At the GGA-PBEsol level, the (100) surface of NpNi2Ge2 in I4/mmm (4.0 Å thin film) (remark: not the ground state) shows a net magnetic moment of 0.80 μB per atom. At the r²SCAN level, Y2Fe3Al in P63/mmc shows a net magnetic moment of 0.97 μB per atom. According to HSE, LiTl2TiCl6 in R-3 has a net magnetic moment of 0.10 μB per atom. According to r²SCAN, the (100) surface of H2MnOCl2 in Pnma (13.3 Å film) has a net magnetic moment of 0.83 μB per atom. According to WC, the (11-20) surface of Co3Ag in P-6m2 (5.2 Å thin film) has a net magnetic moment of 1.31 μB per atom. According to r²SCAN, the (10-11) surface of Ti3In2 in R-3m (7.8 Å thin film) has a net magnetic moment of 0.64 μB per atom. At the SOGGA level, the (110) surface of DyAsO4 in I41/amd (5.0 Å thin film) shows a net magnetic moment of 0.83 μB per atom. According to GGA-PBEsol, the (11-20) surface of PtNi2Cu3 in P3m1 (3.9 Å film) has a net magnetic moment of 0.24 μB per atom. At the GGA-PBEsol level, Co2Pt2NiAl in P4mm shows a net magnetic moment of 0.51 μB per atom. At the r²SCAN level, NdP in Fm-3m shows a net magnetic moment of 1.50 μB per atom. At the DFT-LDA level, the (010) surface of MnFeS3 in P21/m (6.5 Å film) (remark: doubtful) shows a net magnetic moment of 0.26 μB per atom. According to GGA-PBEsol, the (10-11) surface of SrMn2F6 in P-31m (7.0 Å film) has a net magnetic moment of 1.11 μB per atom. According to WC, Y2FeAl6 in Fm-3m (remark: doubtful) has a net magnetic moment of 0.09 μB per atom. According to TM, full-Heusler TiMn2Al (remark: doubtful) has a net magnetic moment of 0.75 μB per atom. According to r²SCAN, Co3Pt3Ni2 in Immm has a net magnetic moment of 1.09 μB per atom. According to HSE, the (001) surface of Mg2CuAs2O8 in P-1 (12.4 Å thin film) has a net magnetic moment of 0.08 μB per atom. According to PBEsol+SOC, the (100) surface of PrPd2Si2 in I4/mmm (4.1 Å film) (remark: not the ground state) has a net magnetic moment of 0.48 μB per atom. At the SOGGA level, CsRbNiCl5 in Imm2 shows a net magnetic moment of 0.12 μB per atom. According to r2SCAN+D3(BJ)-ATM, an ultrathin sheet of CuB2C8N8 in C2/m (number of layers: 2) has a net magnetic moment of 0.05 μB per atom. According to GGA-PBEsol, U2Ni2Sn in P4/mbm has a net magnetic moment of 0.35 μB per atom. According to r²SCAN, the (010) surface of Y2CoSi2 in C2/m (6.1 Å thin film) has a net magnetic moment of 0.24 μB per atom. According to r²SCAN, Ru2CoCu in P-6m2 (remark: doubtful) has a net magnetic moment of 0.44 μB per atom. At the GGA-PBEsol level, Cu3Nb2O8 in P-1 (remark: not the ground state) shows a net magnetic moment of 0.21 μB per atom. According to SOGGA, the (100) surface of EuCrO4 in I41/amd (3.6 Å thin film) has a net magnetic moment of 1.17 μB per atom.